DFT results

Compound  Case  Method  Remark  Result
isolated slab with 8 metal-atom layers built from bulk P21/c ZrO₂ in the (-101) orientation  lateral cell dimensions optimized, as-cut areas used, no adsorbates  one-shot HSE06 on r2SCAN+rVV10 orbitals and geometries  not checked against measurements; the k-mesh can miss a band edge  ionisation energy (mean of both faces) 7.63 eV; electron affinity averaged over both surfaces 2.04 eV; calculated VBM–CBM gap (counting any surface states) 5.6 eV
isolated slab with 6 metal-atom layers built from bulk P21/c HfO₂ in the (-101) orientation  bare surfaces  r2SCAN+rVV10  not checked against measurements; the k-mesh can miss a band edge  ionisation energy (mean of both faces) 6.79 eV; electron affinity averaged over both surfaces 2.00 eV; calculated VBM–CBM gap (counting any surface states) 4.8 eV
β-Ga₂O₃ film (C2/m phase, (001) orientation, free-standing, 6 cation layers)  indexed on a 12.2 × 3.0 × 5.8 Å cell, 2×1 cell, with 1 × (O replaced by 2 Cl) on each face per 37 Å² cell  one-shot HSE06 on r2SCAN+rVV10 orbitals and geometries  not checked against measurements; the k-mesh can miss a band edge  ionisation energy (mean of both faces) 7.76 eV; electron affinity averaged over both surfaces 4.44 eV; calculated VBM–CBM gap (counting any surface states) 3.3 eV
a free-standing (110) film of 6 cation layers cut from tetragonal (P42/nmc) Hf0.5Zr0.5O2  indexed on a 3.6 × 3.6 × 5.2 Å cell, Hf and Zr in alternate planes, with 2 × (O replaced by NH) on each face per 26 Å² cell  r2SCAN+rVV10  not checked against measurements; it may have no barrier to the lower form; sensitive to the arrangement of H; only metastable; the k-mesh can miss a band edge  ionisation energy (mean of both faces) 5.47 eV; electron affinity averaged over both surfaces 2.18 eV; calculated VBM–CBM gap (counting any surface states) 3.3 eV
free-standing (0001) film of 4 cation layers cut from layered hexagonal (P63/mmc) AlN  Miller indices referred to a 3.3 × 3.3 × 4.1 Å cell, clean surface  r2SCAN+rVV10  the same calculation in HSE06 missed its lab check; the k-mesh can miss a band edge  ionization energy from the bulk VBM averaged over both surfaces 5.01 eV
freestanding (100)-oriented rutile SnO₂ (P42/mnm) film 2 cation layers thick  bare surfaces  HSE06 on r2SCAN+rVV10 geometries  this method missed its lab check; the k-mesh can miss a band edge  ionization energy from the bulk VBM averaged over both surfaces 9.10 eV
a free-standing (101) film of 6 cation layers cut from tetragonal (P42/nmc) ZrO2  indexed on a 3.6 × 3.6 × 5.2 Å cell, bare, doped with 2 La for Zr and 1 O vacancy per 45 Å² cell, dopants in the second cation layer  one-shot HSE06 on r2SCAN+rVV10 orbitals and geometries  not checked against measurements; the doped film is only metastable; the k-mesh can miss a band edge  ionisation potential of the dopant-side surface 6.65 eV; ionization energy at the surface far from the dopants 7.89 eV; electron affinity of the surface near the dopants 1.70 eV; depth of the conduction band minimum below the vacuum level of the far face 2.94 eV; calculated VBM–CBM gap (counting any surface states) 5.0 eV